DFT results

Compound, Symmetry, Theory, Remark, Excess enthalpy over a mechanical mixture of Imm2 LaFeCuAl5 and Imm2 LaMoCuAl5 [meV per atom]
La2FeMoCu2Al10, "C2, monoclinic", WC, doubtful: it includes the strain energy of another functional's geometry, 12.77